Computed values

* Ca3SiO (space group Imma, No. 74), platinum atom occupying a calcium lattice site (Pt_Ca) (11-fold site), 1 in every 18 substituted: r2SCAN+rVV10 substitution energy E_sub 1.58 eV
* TaKS5 (space group P2_1/c, No. 14), neutral potassium vacancy defect (Vac_K) (9-fold site), vs. pure elements, 56 atoms/cell: PBEsol defect formation energy 3.39 eV
* NaLiCuF6 (space group P312): SevenNet-0 (machine-learned potential) (remark: doubtful: the cell is unstable against strain in DFT) bulk modulus B 32 GPa
* Co2WSi2 (space group I4/mmm), Mo substituting for W, 1 in 5: r2SCAN+rVV10+SOC DOS within ~0.4 eV of E_F 0.653 states/eV per atom